DFT results

At the RPBE level, MoTi3Ge4 (space group R3) (on the lattice of MoMn3Ge4) shows a density of states within about 0.2 eV of the Fermi energy of 0.655 states/eV per atom. At the PBE level, tetragonal SiPb (space group #119) (lattice fixed to that of SiSn) shows a nearest-neighbor distance averaged over all atoms of 2.797 Å and a ⟨d⟩ from the Pb site to its 6 NNs of 2.872 Å. According to r2SCAN, hexagonal Ti5Ga4 intermetallic (space group #193) (biaxial ε_∥ = -0.8%, (0001) plane) has a cell parameter a of 7.760 Å, a lattice constant c of 5.421 Å, a density of 6.088 g/cm³, a nearest-neighbor distance averaged over all atoms of 2.629 Å, a shortest Ga–X distance (X in the first shell) of 2.600 Å and a maximum first-shell Ga–neighbour separation r_max of 2.802 Å. Measurements on unstrained Ti5Ga4 (Ti5Ga4 type, P63/mcm) find a = 7.861, c = 5.452 Å. According to MACE-MPA-0 (machine-learned potential), NiCu4Al7 (space group Pmmm) has a min. optical phonon freq. at Γ (imag. as negative) of -78.82 cm⁻¹. At the PBE+D3(BJ) level, hexagonal Sn2SSe3 (space group #187) shows a cell volume per atom of 23.5 A^3/atom. At the r2SCAN level, HfAu (space group Pm-3m) (on the lattice of HfCu) shows a density of states within about 0.2 eV of the Fermi energy of 0.980 states/eV per atom and a mean Fermi velocity ⟨v_F⟩ of 4.961 10⁵ m/s. At the PBEsol level, rhombohedral La2Ni7 intermetallic (space group #166) (biaxial ε_∥ = -1%, (0001) plane) shows an ε_zz (z normal to the (0001) plane) of 0.877 %. At the PBE level, monoclinic Cd3ZnSSe3 (space group #6) (biaxial ε_∥ = +2.4%, (001) plane) shows a cell volume per atom of 27.9 A^3/atom.